First-principles data

Cs6Tl2YTe4F23 (space group C2/m, monoclinic), (100) face; r²SCAN+rVV10; semi-local DFT ionization potential (IP) 5.36 eV; EA (semi-local DFT) 2.55 eV
Hg3AlAsSF4 (space group P3m1, trigonal); r²SCAN+rVV10; formation energy -1.87 eV per atom